Calculated properties

1. As2BiLa3 (P-3m1), fixed Y3As2Bi cell: HSE06 hybrid DFT theoretical band gap E_g 0.00 eV
2. ScTa3Ag4 (I4mm): GGA-PBEsol heat of formation 0.13 eV per atom
3. Mg3Rh4Zr (P4/mmm): GGA-PBEsol second-order elastic constant C33 219.3 GPa, second-order elastic constant C44 78.35 GPa, Poisson's ratio (Voigt–Reuss–Hill average) 0.286, longitudinal sound speed in the polycrystalline material 5.512 km/s, transverse sound velocity v_t of the polycrystalline aggregate 3.017 km/s, Debye temperature from elastic wave velocities 404.2 K
4. La2NiC2 (I4/mmm): DFT-LDA density of electronic states g(E) within roughly 0.2 eV on either side of the Fermi level 1.052 states/eV per atom
5. antimony sulfide (Sb2S3) (P21/c), +1.6% biaxial strain in (010), no Poisson relaxation: HSE06+D3(BJ) theoretical lowest direct bandgap 2.453 eV; vs measured: unstrained Sb2S3 (Pnma): smallest direct gap = 1.72 eV (single crystal, optical absorption)
6. CaCo2GaSi (I4mm): MACE-MPA-0 (machine-learned potential) wavenumber of the lowest-lying optical phonon at the Brillouin zone centre (negative if imaginary) 135.0 cm^-1
7. ordered Na1.75Li0.25S (Pm): GGA-PBEsol cell volume per atom 20.0 Å^3/atom
8. Cs3PS4 (I-43m): GGA-PBEsol calculated density 3.357 g/cm^3, mean distance to the closest neighbouring atom 2.550 Å, lattice parameter a 8.203 Å, average distance from the Cs site to its 4 nearest neighbors 3.363 Å
9. CsRbNaIrCl6 (F-43m): vdW-DF3-opt2 bulk modulus K 29 GPa
10. inverse Heusler AlCoTi2: r2SCAN meta-GGA (remark: doubtful) cell volume per atom 14.4 Å^3/atom
11. BrCsIK (R3m), [0001] axis strained uniaxially by +2%: r2SCAN meta-GGA wavenumber of the lowest-lying optical phonon at the Brillouin zone centre (negative if imaginary) 52.32 cm^-1, ⟨ε_∞⟩ 2.591, polarization-averaged long-wavelength refractive index 1.610, optical birefringence (extraordinary minus ordinary) 0.010
12. Y4AsP2Te (Cmmm): HSE06 hybrid DFT density of electronic states g(E) within roughly 0.2 eV on either side of the Fermi level 0.209 states/eV per atom, isotropic shear modulus μ (Hill approximation) 56.77 GPa, Young's modulus (Voigt–Reuss–Hill average) 138.6 GPa, Poisson's ratio (Voigt–Reuss–Hill average) 0.221, longitudinal sound speed in the polycrystalline material 5.507 km/s, transverse sound velocity v_t of the polycrystalline aggregate 3.297 km/s
13. PdSeO4 (C2/c), +2.4% uniaxial strain along [100]: GGA-PBEsol maximum first-shell bond length around oxygen 1.684 Å, avg. transverse strain ε_T -1.437 %
14. Eu2Co4AsP3 (Amm2): r2SCAN meta-GGA (remark: doubtful: it relaxed to a cell whose proportions differ from the given one's by over 8%) density of electronic states g(E) within roughly 0.2 eV on either side of the Fermi level 0.692 states/eV per atom, electron spin polarization in an energy window around E_F 39.36 %, isotropic shear modulus μ (Hill approximation) 36.76 GPa, Young's modulus (Voigt–Reuss–Hill average) 93.02 GPa, maximum spin magnetic moment on a single atom 6.796 μB, Poisson's ratio (Voigt–Reuss–Hill average) 0.265
15. Ge2LaRu (R-3m): DFT-LDA cell volume per atom 19.4 Å^3/atom
16. K2O4RbRe (I-4), (001)-plane biaxial strain: -0.8%: LC-ωPBE (remark: without LO-TO splitting) highest phonon wavenumber at q = 0 (without LO–TO splitting) 914 cm^-1
17. zirconium(IV) sulfide (ZrS2) (R-3m): optB88-vdW theoretical lowest direct bandgap 1.545 eV
18. ordered Ga0.25Al0.75N (P-4m2), (100)-plane biaxial strain: +1%: r2SCAN meta-GGA (remark: doubtful: the pseudopotential, basis or grid may have caused an error) wavenumber of the lowest-lying optical phonon at the Brillouin zone centre (negative if imaginary) 182.5 cm^-1
19. Be3HgS4 (P-43m): PET-OMAD-S (machine-learned potential) heat of formation -0.79 eV per atom
20. C54 Al2Ru, uniaxially strained by +1.5% along [010], zero transverse strain: MACE-MPA-0 (machine-learned potential) (remark: without LO-TO splitting) highest phonon wavenumber at q = 0 (without LO–TO splitting) 367 cm^-1
21. Ag2F4InK (Pm): TASK theoretical band gap E_g 0.00 eV
22. BiLi3Te4 (Cmmm): r2SCAN meta-GGA density of electronic states g(E) within roughly 0.2 eV on either side of the Fermi level 0.183 states/eV per atom
23. PSiTl (R3m): r2SCAN meta-GGA cell volume per atom 24.6 Å^3/atom
24. stannite copper cadmium tin selenide (I-42m): GGA-PBEsol (remark: without LO-TO splitting) highest phonon wavenumber at q = 0 (without LO–TO splitting) 225 cm^-1